Calculated properties

## Sr2Pt4Zn3Ga (P-4m2), neutral Pt vacancy (site 1 of 3), 30-atom cell
GGA-PBEsol results
density of states within about 0.4 eV of the Fermi level: 0.365 states/eV per atom

## Ca2LaGaN (Cmmm)
r²SCAN results
density of states within about 0.4 eV of the Fermi level: 0.763 states/eV per atom